Computed values

compound & system & theory & mixing energy relative to isostructural Ti$_{2}$Te$_{2}$P and Zr$_{2}$Te$_{2}$P sheets [meV atom⁻¹] \\
\hline
ZrTiTe$_{2}$P & 2D sheet & PET-OMAD-S (machine-learned potential) & 24.99 \\